Simulation summary

Q: What does PBE0-D3(BJ) on r2SCAN+rVV10 geometries give for the reaction Si-O + HCl → Si-Cl + H-O of one molecule with one Si-O bond in amorphous organosilicate dielectric (SiCOH) averaging 0.67 methyl groups per silicon atom (simulated as Si27C18O45H54) (at one 1.62 Å bond picked as typical, with the attacked Si bonded to 4 O, and the leaving O to 2 Si at an angle of 145° to the bond) (remark: barely checked against measurements; the glass is a bond-switching model; probably about 0.2 eV too low, to judge by coupled cluster on molecules)?
A: The transition-state energy (relative to the free gas and the empty glass) is 1.31 eV and the activation barrier (from the molecule's lowest state beside the bond) is 1.67 eV.

Task: estimate the rev-vdW-DF2 on r2SCAN+rVV10 geometries result for the reaction Si-O + HBr → Si-Br + H-O of one molecule with one Si-O bond in amorphous organosilicate dielectric (SiCOH) with a CH2 bridge fraction of 0.25 (model composition Si32C16O48H32) (at one 1.62 Å bond picked for a low product, with the attacked Si bonded to 4 O, and the leaving O to 2 Si at an angle of 131° to the bond) (remark: barely checked against measurements; the glass is a bond-switching model; probably about 0.2 eV too low, to judge by coupled cluster on molecules; the highest of 2 saddles).
Answer: transition-state energy (relative to the free gas and the empty glass) 1.40 eV and activation barrier (from the molecule's lowest state beside the bond) 1.84 eV

Task: estimate the HSE06-D3(BJ)//r2SCAN+rVV10 result for the reaction Hf(NMe2)4 → Hf(NMe2)3* + NMe2* (Hf(NMe2)4 = tetrakis(dimethylamido)hafnium) at a full inhibitor layer of (dimethylamino)trimethylsilane (bound by SiMe3(NMe2) + H* → SiC3H9* + C2H7N; 2.7 per nm²) on OH-terminated a-MoO3 (4.1 OH/nm²) as a model for molybdenum native oxide (1.46 nm² cell) (remark: not checked against measurements; a surface atom is drawn up, over an unknown barrier; from a constrained structure, not a true saddle; one patch of a glass that a learned potential made).
Answer: transition-state energy (relative to the separated reactants) 0.17 eV, activation barrier (from the adsorbed state) 1.05 eV and shift of the transition-state energy by the inhibitor (inhibited less uninhibited surface, each at its best site) 0.98 eV

Task: estimate the rev-vdW-DF2//r2SCAN+rVV10 result for the reaction Mo(PhEt)2 → C16H19Mo* + H* (by C-H scission; Mo(PhEt)2 = bis(ethylbenzene)molybdenum) at a full inhibitor layer of butylphosphonic acid (bound by BuPO3H2 → PC4H10O3* + ½ H2; 5.4 per nm²), less one molecule per cell, on bare W(110) slab (1.48 nm² cell) (remark: not checked against measurements; an unconfirmed saddle; the reference layer relaxed to a lower form).
Answer: transition-state energy (relative to the separated reactants) 2.15 eV, activation barrier (from the adsorbed state) 2.67 eV and shift of the transition-state energy by the inhibitor (inhibited less uninhibited surface, each at its best site) 5.40 eV

Task: estimate the rev-vdW-DF2//r2SCAN+rVV10 result for the reaction MoF6 → MoF4* + F* + F* (in which further bonds part too) on bare TiC(100) surface (1.21 nm² cell) (remark: r2SCAN+rVV10 missed its lab check on barriers; a lower path may exist; other bonds change too; the saddle covers only part of the step; the saddle may be that of another motion).
Answer: transition-state energy (relative to the separated reactants) -2.93 eV and largest barrier from a minimum on the path itself 0.01 eV

Task: estimate the optB88-vdW//r2SCAN+rVV10 result for the reaction MoO2Cl2 → MoO2Cl* + Cl* at a full inhibitor layer of 1,2,4-triazole (bound by triazole → C2H3N3*; 2.6 per nm²) on bare Mo(110) (1.54 nm² cell) (remark: not checked against measurements).
Answer: transition-state energy (relative to the separated reactants) -1.22 eV, activation barrier (from the adsorbed state) 1.34 eV and reaction energy (from the separated reactants to the adsorbed products) -2.66 eV

Q: What does r2SCAN+rVV10 give for the reaction Si-N + NH3 → Si-NH2 + H-N of one molecule with one Si-N bond in amorphous SiN:H containing 20 at.% hydrogen (modeled as Si44N62H26) (at one 1.79 Å bond picked for a low transition state and for a low product, with the attacked Si bonded to 1 H and 3 N, and the leaving N to 1 H and 2 Si at angles of 109° and 136° to the bond) (remark: barely checked against measurements; the glass is a bond-switching model; probably about 0.2 eV too low, to judge by coupled cluster on molecules; includes a lasting rearrangement of the glass)?
A: The transition-state energy (relative to the free gas and the empty glass) is 0.16 eV.

Q: What does rev-vdW-DF2//r2SCAN+rVV10 give for the reaction [C4H10O3Si]H* + MoCl5 → [C4H10O3Si]MoCl4* + HCl at a full inhibitor layer of butyltrihydroxysilane (bound by Si(nBu)(OH)3 + OH* → SiC4H11O3* + H2O; 3.6 per nm²), less one molecule per cell, on amorphous Al2O3 surface with an OH density of 7.2 nm⁻² (1.11 nm² cell) (remark: not checked against measurements; one patch of a glass that a learned potential made; the reference layer relaxed to a lower form; the slab has a lower form)?
A: The transition-state energy (relative to the separated reactants) is -0.19 eV, the activation barrier (from the adsorbed state) is 0.86 eV and the reaction energy (from the separated reactants to the separated products) is -0.60 eV.

Q: What does PBE0-D3(BJ) on r2SCAN+rVV10 geometries give for the reaction Si-O + H2O → Si-OH + H-O of one molecule with one Si-O bond in organosilica glass (SiCOH) with Si:CH3 = 3:1 (model composition Si30C10O55H30) (at one 1.63 Å bond picked for a low product, with the attacked Si bonded to 3 O and 1 C, and the leaving O to 2 Si at an angle of 151° to the bond) (remark: barely checked against measurements; the glass is a bond-switching model; probably about 0.2 eV too low, to judge by coupled cluster on molecules)?
A: The transition-state energy (relative to the free gas and the empty glass) is 1.09 eV and the activation barrier (from the molecule's lowest state beside the bond) is 1.00 eV.

Q: What does RPBE//r2SCAN+rVV10 give for the etch step (*O)3SiF + HF(g) + HF(g) → (*O)2SiF2 + *OH + HF(g) (HF breaking the Si-O back bond, with a second HF as the proton's relay) on amorphous SiO2 with 1.4 free OH per nm² (at the Si that starts bonded to F at 1.58, O at 1.63, O at 1.63 and O at 1.65 Å, whose 1.65 Å bond breaks, 1.45 nm² cell) (remark: r2SCAN+rVV10 missed its lab check on barriers; a lower path may exist; one patch of a glass that a learned potential made; one site of one small amorphous model; other bonds change too; the surface is metastable, as it has a lower form)?
A: The transition-state energy (relative to the separated reactants) is 1.01 eV and the reverse barrier (from the adsorbed products) is 2.75 eV.

Q: What does r2SCAN+rVV10 give for the reaction Ru(EtCp)2 → C14H17Ru* + H* (by C-H scission, on the surface's metal atoms; Ru(EtCp)2 = bis(ethylcyclopentadienyl)ruthenium) at a full inhibitor layer of butyltrihydroxysilane (bound by Si(nBu)(OH)3 → SiC4H11O3* + ½ H2; 5.6 per nm²) on bare TiN(100) surface (1.78 nm² cell) (remark: not checked against measurements; a surface atom is drawn up, over an unknown barrier; from a constrained structure, not a true saddle)?
A: The transition-state energy (relative to the separated reactants) is 8.48 eV and the shift of the transition-state energy by the inhibitor (inhibited less uninhibited surface, each at its best site) is 8.15 eV.

Task: estimate the PBE0-D3(BJ) on r2SCAN+rVV10 geometries result for the reaction Mg-O + H2O → Mg-OH + H-O of one molecule with one Mg-O bond in CaMgSi2O6 in the amorphous state (at one 2.01 Å bond picked as typical, with the attacked Mg bonded to 6 O, and the leaving O to 1 Si, 2 Mg and 1 Ca at angles of 100°, 110° and 126° to the bond) (remark: barely checked against measurements; a learned potential made the glass; other bonds change too; probably about 0.2 eV too low, to judge by coupled cluster on molecules; the search is unsure in glasses with a metal; the attacked bond doesn't fully break).
Answer: transition-state energy (relative to the free gas and the empty glass) 1.07 eV

Q: What does optB88-vdW//r2SCAN+rVV10 give for the reaction RuO4 → RuO3* + O* at a full inhibitor layer of butanoic acid (bound by nPrCOOH → C4H7O2* + ½ H2; 6.1 per nm²), less one molecule per cell, on bare Cu(111) (1.48 nm² cell) (remark: not checked against measurements; the inhibitors move aside, over an unknown barrier; the top may be a constrained point on the way into the layer)?
A: The transition-state energy (relative to the separated reactants) is -0.60 eV and the shift of the transition-state energy by the inhibitor (inhibited less uninhibited surface, each at its best site) is 1.29 eV.

Q: What does r2SCAN+rVV10 give for the reaction Ru(tmm)(CO)3 → Ru(tmm)(CO)2* + CO* (Ru(tmm)(CO)3 = tricarbonyl(trimethylenemethane)ruthenium) at a full inhibitor layer of benzenethiol (bound by PhSH → C6H5* + S* + ½ H2; 1.9 per nm²), less one molecule per cell, on bare Ru(0001) slab (1.57 nm² cell) (remark: not checked against measurements; from a constrained structure, not a true saddle)?
A: The transition-state energy (relative to the separated reactants) is -3.59 eV, the activation barrier (from the adsorbed state) is 0.33 eV and the shift of the transition-state energy by the inhibitor (inhibited less uninhibited surface, each at its best site) is 0.34 eV.

Task: estimate the PBE0-D3(BJ) on r2SCAN+rVV10 geometries result for the reaction Si-Si + H2 → Si-H + H-Si of one molecule with one Si-Si bond in amorphous Si40C44H60 (SiC:H, [H] = 42 at.%) (lowest found in a search over such bonds) (remark: barely checked against measurements; the glass is a bond-switching model; probably about 0.2 eV too low, to judge by coupled cluster on molecules).
Answer: transition-state energy (relative to the free gas and the empty glass) 1.56 eV

Task: estimate the rev-vdW-DF2//r2SCAN+rVV10 result for the reaction O-H* + HfCl4 → O-HfCl3* + HCl at a full inhibitor layer of butanethiol (bound by BuSH + OH* → C4H9S* + H2O; 3.3 per nm²) on amorphous HfO2 surface with an OH density of 6.7 nm⁻² (1.19 nm² cell) (remark: not checked against measurements; from a constrained structure, not a true saddle; one patch of a glass that a learned potential made).
Answer: transition-state energy (relative to the separated reactants) -0.54 eV, activation barrier (from the adsorbed state) 0.70 eV and shift of the transition-state energy by the inhibitor (inhibited less uninhibited surface, each at its best site) 0.78 eV

Task: estimate the r2SCAN+rVV10 result for the reaction Si-O + NH3 → Si-NH2 + H-O of one molecule with one Si-O bond in amorphous silicon oxycarbide with 9% C and no H (modelled as Si42C10O64) (mean over 3 typical bonds) (remark: barely checked against measurements; the glass is a bond-switching model; probably about 0.2 eV too low, to judge by coupled cluster on molecules; at some sites the attacked bond doesn't fully break).
Answer: transition-state energy (relative to the free gas and the empty glass) 1.52 eV

Task: estimate the r2SCAN on r2SCAN+rVV10 geometries result for the reaction Si-H + H2O → Si-OH + H2 of one molecule with one Si-H bond in silicon-rich hydrogenated amorphous silicon nitride (SiN:H) with 13% H (modelled as Si52N56H16) (at one 1.48 Å bond picked as typical, with the attacked Si bonded to 1 H, 2 N and 1 Si, and the leaving H to 1 Si) (remark: barely checked against measurements; the glass is a bond-switching model; probably about 0.2 eV too low, to judge by coupled cluster on molecules).
Answer: transition-state energy (relative to the free gas and the empty glass) 1.55 eV and activation barrier (from the molecule's lowest state beside the bond) 1.46 eV

Q: What does rev-vdW-DF2 on r2SCAN+rVV10 geometries give for the reaction Se-Se + HF → Se-F + H-Se of one molecule with one Se-Se bond in GeSe2 in the amorphous state (mean over 2 typical bonds) (remark: barely checked against measurements; a learned potential made the glass; probably about 0.2 eV too low, to judge by coupled cluster on molecules; many such bonds gave no path; at some sites the attacked bond doesn't fully break; at some sites a higher saddle may lie on the way)?
A: The transition-state energy (relative to the free gas and the empty glass) is 1.63 eV and the activation barrier (from the molecule's lowest state beside the bond) is 2.00 eV.

Task: estimate the rev-vdW-DF2//r2SCAN+rVV10 result for the reaction O-H* + Ru(tmm)(CO)3 → O-Ru(CO)3(tmm·H)* (Ru(tmm)(CO)3 = tricarbonyl(trimethylenemethane)ruthenium) at a full inhibitor layer of acetylacetone (enol) (bound by Hacac + OH* → C5H7O2* + H2O; 2.8 per nm²), less one molecule per cell, on Cu2O(100) with 5.6 bridging OH per 100 Å² (model for the native oxide on copper) (1.43 nm² cell) (remark: not checked against measurements).
Answer: transition-state energy (relative to the separated reactants) 0.89 eV, activation barrier (from the adsorbed state) 1.41 eV, shift of the transition-state energy by the inhibitor (inhibited less uninhibited surface, each at its best site) 0.49 eV and reaction energy (from the separated reactants to the adsorbed products) 0.27 eV

Q: What does r2SCAN+rVV10 give for the reaction O-[C3H9Si]* + MoCl5 → O-MoCl4* + [C3H9Si]Cl at a full inhibitor layer of (dimethylamino)trimethylsilane (bound by SiMe3(NMe2) + H* → SiC3H9* + C2H7N; 3.0 per nm²), less one molecule per cell, on hydroxylated (-111) surface of monoclinic ZrO2, with 4.5 bridging OH groups per nm² (1.33 nm² cell) (remark: not checked against measurements; an unconfirmed saddle; other bonds change too)?
A: The transition-state energy (relative to the separated reactants) is -0.76 eV and the activation barrier (from the adsorbed state) is 1.19 eV.

Task: estimate the RPBE//r2SCAN+rVV10 result for the etch step (*Si)SiCl3 + Cl(g) → *Si• + SiCl4(g) (Cl• breaking the last Si-Si back bond; once the site has reacted with 2 Cl2; Ge in place of one of the site's Si neighbours) on Si(100)-(2×1), with one Cl on each dimer atom (1.18 nm² cell) (remark: r2SCAN+rVV10 missed its lab check on barriers; a lower path may exist; includes the strain of a crowded layer; semilocal DFT tends to lower or remove radicals' barriers; without the halogen atom's spin-orbit coupling).
Answer: transition-state energy (relative to the separated reactants) 0.34 eV

Q: What does r2SCAN+rVV10 give for the reaction Mo(CO)6 → Mo(CO)5* + CO at a full inhibitor layer of 2,2,6,6-tetramethyl-3,5-heptanedione (enol) (bound by Hthd + NH2* → C11H19O2* + NH3; 1.7 per nm²) on amorphous Si3N4 film surface with NH2 and NH site densities of 4.3 and 4.3 nm⁻², respectively (1.16 nm² cell) (remark: not checked against measurements; from a constrained structure, not a true saddle; its edge-sharing tetrahedra may be unusually reactive; one patch of a glass that a learned potential made; the slab has a lower form)?
A: The transition-state energy (relative to the separated reactants) is 5.11 eV, the activation barrier (from the adsorbed state) is 5.53 eV and the shift of the transition-state energy by the inhibitor (inhibited less uninhibited surface, each at its best site) is 4.57 eV.

Q: What does r2SCAN on r2SCAN+rVV10 geometries give for the reaction Si-CH3 + NH3 → Si-NH2 + CH4 of one molecule with one Si-CH3 bond in Si36N22C28H54 model of a-SiCN:H at 39 at% H (at one 1.87 Å bond picked as typical, with the attacked Si bonded to 1 N and 3 C, and the leaving C to 3 H and 1 Si at angles of 105°, 113° and 116° to the bond) (remark: barely checked against measurements; the glass is a bond-switching model; probably about 0.2 eV too low, to judge by coupled cluster on molecules)?
A: The transition-state energy (relative to the free gas and the empty glass) is 2.49 eV and the activation barrier (from the molecule's lowest state beside the bond) is 0.87 eV.

Task: estimate the rev-vdW-DF2//r2SCAN+rVV10 result for the reaction O-H* + Hf(NMe2)4 → O-Hf(NMe2)3* + HNMe2 (Hf(NMe2)4 = tetrakis(dimethylamido)hafnium) at a full inhibitor layer of acetylacetone (enol) (bound by Hacac + OH* → C5H7O2* + H2O; 3.1 per nm²) on amorphous Ta2O5 surface with an OH density of 4.7 nm⁻² (1.27 nm² cell) (remark: not checked against measurements; from a constrained structure, not a true saddle; one patch of a glass that a learned potential made; the slab has a lower form).
Answer: transition-state energy (relative to the separated reactants) -0.20 eV and activation barrier (from the adsorbed state) 0.55 eV

Q: What does rev-vdW-DF2//r2SCAN+rVV10 give for the reaction MoCl5 → MoCl4* + Cl* at a full inhibitor layer of acetic acid (bound by AcOH + OH* → C2H3O2* + H2O; 5.7 per nm²), less one molecule per cell, on model of the native oxide film on cobalt, wurtzite CoO(0001) with bridging OH at a surface density of 5.7 nm⁻² (1.40 nm² cell) (remark: not checked against measurements; from a constrained structure, not a true saddle; its electronic state is in doubt; the top may be a constrained point on the way into the layer; this method nearly closes the oxide's gap)?
A: The transition-state energy (relative to the separated reactants) is -0.78 eV and the shift of the transition-state energy by the inhibitor (inhibited less uninhibited surface, each at its best site) is 2.94 eV.

Q: What does HSE06-D3(BJ)//r2SCAN+rVV10 give for the reaction [C5H6N]* + Ru(tmm)(CO)3 → [C5H6N]Ru(tmm)(CO)2* + CO (Ru(tmm)(CO)3 = tricarbonyl(trimethylenemethane)ruthenium) at a full inhibitor layer of pyridine (bound by pyridine + H* → C5H6N*; 1.4 per nm²), less one molecule per cell, on amorphous TiO2 surface with an OH density of 4.1 nm⁻² (1.46 nm² cell) (remark: not checked against measurements; an unconfirmed saddle; one patch of a glass that a learned potential made)?
A: The transition-state energy (relative to the separated reactants) is 1.30 eV and the activation barrier (from the adsorbed state) is 2.08 eV.

Q: What does rev-vdW-DF2//r2SCAN+rVV10 give for the reaction Ru(tmm)(CO)3 → C7H5O3Ru* + H* (by C-H scission; Ru(tmm)(CO)3 = tricarbonyl(trimethylenemethane)ruthenium) at a full inhibitor layer of 3-hexyne (bound by hexyne → C6H9* + ½ H2; 3.4 per nm²) on bare Co(0001) slab (1.47 nm² cell) (remark: not checked against measurements; the top may be a constrained point on the way into the layer)?
A: The transition-state energy (relative to the separated reactants) is 2.13 eV and the shift of the transition-state energy by the inhibitor (inhibited less uninhibited surface, each at its best site) is 4.31 eV.

Q: What does r2SCAN+rVV10 give for the reaction P=O + HF → P(F)-OH of one molecule with one P=O bond in phosphosilicate glass (P/Si molar ratio 0.125, simulated as Si32P4O74) (at one 1.46 Å bond picked for a low transition state, with the attacked P bonded to 4 O, and the double bond's O to 1 P) (remark: barely checked against measurements; the glass is a bond-switching model; other bonds change too; probably about 0.2 eV too low, to judge by coupled cluster on molecules; the highest of 2 saddles)?
A: The transition-state energy (relative to the free gas and the empty glass) is 0.00 eV and the activation barrier (from the molecule's lowest state beside the bond) is 0.65 eV.